ωB97M-V//ωB97X-D3(BJ) gives the gas-phase dissociative ionization e⁻ + AlMe2(dmae) → AlMe(dmae)⁺ + CH3 + 2 e⁻ (dmae: 2-dimethylaminoethoxo) (remark: not checked against measurements) a thermochemical threshold energy at 0 K of 8.57 eV. B2GP-PLYP-D3(BJ)//ωB97X-D3(BJ) gives the gas-phase ion-pair formation e⁻ + WCp2 → WCp⁺ + Cp⁻ + e⁻ (remark: not checked against measurements; a ground state's spin is unsure) a thermochemical threshold energy at 0 K of 10.57 eV. CCSD(T)//ωB97X-D3(BJ) predicts that H⁻ formation from gaseous C₂H₃ by electron-induced ion-pair dissociation, leaving C₂H₂⁺ (parent molecule: vinyl radical) (remark: not checked against measurements) has a thermochemical threshold energy at 0 K of 12.11 eV. r2SCAN-D4//ωB97X-D3(BJ) gives the gas-phase dissociative electron attachment e⁻ + Mg(vinyl)2 → Mg(vinyl) + C2H3⁻ (remark: not checked against measurements) a thermochemical threshold energy at 0 K of 2.30 eV. ωB97M-V//ωB97X-D3(BJ) gives dissociative electron attachment to gas-phase GeBrI₂ yielding I⁻ and GeBrI (remark: not checked against measurements) a thermochemical threshold energy at 0 K of -2.06 eV. ωB97M-V//ωB97X-D3(BJ) gives the Ni⁺ + OH⁻ ion-pair channel in electron collisions with gas-phase Ni(OH) (remark: not checked against measurements; the double hybrid and the other functionals disagree) a thermochemical threshold energy at 0 K of 9.24 eV. PBE0-D3(BJ)//ωB97X-D3(BJ) predicts that the gas-phase ion-pair formation e⁻ + SiCpCl2 → SiCpCl⁺ + Cl⁻ + e⁻ (remark: not checked against measurements) has a thermochemical threshold energy at 0 K of 7.01 eV. ωB97M-V//ωB97X-D3(BJ) gives the gas-phase dissociative ionization e⁻ + Zr(SiCl3)Cl3 → ZrCl3 + SiCl3⁺ + 2 e⁻ (remark: not checked against measurements) a thermochemical threshold energy at 0 K of 10.21 eV. r2SCAN-D4//ωB97X-D3(BJ) gives gas-phase dissociative attachment (e + RuH(PF₃)₂ → PF₃⁻ + RuH(PF₃)) (remark: not checked against measurements) a thermochemical threshold energy at 0 K of 2.02 eV. r2SCAN-D4//ωB97X-D3(BJ) predicts that the gas-phase DEA reaction SbCl₃(PH₃) + e⁻ → SbCl₂(PH₃)⁻ + Cl (remark: not checked against measurements) has a thermochemical threshold energy at 0 K of 1.47 eV. r2SCAN-D4//ωB97X-D3(BJ) predicts that the gas-phase dissociative ionization e⁻ + HfMeF3 → HfF3 + CH3⁺ + 2 e⁻ (remark: not checked against measurements) has a thermochemical threshold energy at 0 K of 13.40 eV. r2SCAN-D4//ωB97X-D3(BJ) predicts that the gas-phase dissociative electron attachment e⁻ + ZrH3Cl → ZrH3⁻ + Cl (remark: not checked against measurements; a ground state's spin is unsure) has a thermochemical threshold energy at 0 K of 4.47 eV. ωB97M-V//ωB97X-D3(BJ) gives the gas-phase EI fragmentation MoOF₃ + e⁻ → [MoOF₂]⁺ + F + 2e⁻ (remark: not checked against measurements) a thermochemical threshold energy at 0 K of 14.22 eV. ωB97M-V//ωB97X-D3(BJ) predicts that the gas-phase dissociative electron attachment e⁻ + AlCl2(OiPr) → AlCl(OiPr) + Cl⁻ (remark: not checked against measurements) has a thermochemical threshold energy at 0 K of 1.54 eV. ωB97M-V//ωB97X-D3(BJ) predicts that the SbBr₂⁺ + NH₂ + 2e⁻ channel in electron ionization of gas-phase SbBr₂(NH₂) (remark: not checked against measurements) has a thermochemical threshold energy at 0 K of 10.92 eV. CCSD(T)//ωB97X-D3(BJ) gives O⁻ formation from gaseous CrO₂I₂ by electron-induced ion-pair dissociation, leaving CrOI₂⁺ (remark: not checked against measurements; some of this molecule's thresholds have a large triples correction; a ground state's spin is unsure) a thermochemical threshold energy at 0 K of 12.92 eV.